Calculated properties

r2SCAN run on SnS2 (space group I-42d), Bi substituting for Sn, 1 in 10 finished: net spin magnetic moment per cell = 0.999 μB, maximum spin magnetic moment on a single atom = 0.148 μB
r2SCAN run on zinc hexafluorotitanate (ZnTiF₆) (space group #225), neutral zinc on the titanium site (Zn_Ti), 32-atom supercell (remark: doubtful: two programs disagree under PBEsol) finished: net spin magnetic moment per cell = 2 μB, maximum spin magnetic moment on a single atom = 0.271 μB
HSE06 run on Ga₃Al₃PSb₅ (space group #25), tin dopant on an antimony site (Sn_Sb) (site 4 of 5), sublattice concentration 1/10 (remark: doubtful) finished: net spin magnetic moment per cell = 0.250 μB, maximum spin magnetic moment on a single atom = 0.056 μB
r2SCAN run on InAl₃P₂As₂ (space group #115), silicon dopant on an aluminum site (Si_Al) (next to 2 As and 2 P), sublattice concentration 1/12 (remark: doubtful) finished: net spin magnetic moment per cell = 0.468 μB, maximum spin magnetic moment on a single atom = 0.074 μB